With DFT (r2SCAN), we obtain for Ga<sub>2</sub>Pd<sub>2</sub>Ce (P4/nmm) an orbital-resolved DOS at E$_{F}$ for Ce 5d (eV⁻¹ per Ce atom) of 0.92, an orbital-resolved DOS at E$_{F}$ for Ce 4f (eV⁻¹ per Ce atom) of 0.64, an orbital-resolved DOS at E$_{F}$ for Pd 4d (eV⁻¹ per Pd atom) of 0.26, an orbital-resolved DOS at E$_{F}$ for Ga 4s (eV⁻¹ per Ga atom) of 0.050 and an orbital-resolved DOS at E$_{F}$ for Ga 4p (eV⁻¹ per Ga atom) of 0.64.
With DFT (r2SCAN), we obtain for monoclinic Y$_{4}$Cu$_{2}$S (C2/m) an orbital-resolved DOS at E$_{F}$ for Y 4d (eV⁻¹ per Y atom) of 0.82, an orbital-resolved DOS at E$_{F}$ for Cu 3d (eV⁻¹ per Cu atom) of 0.067 and an orbital-resolved DOS at E$_{F}$ for S 3p (eV⁻¹ per S atom) of 0.046.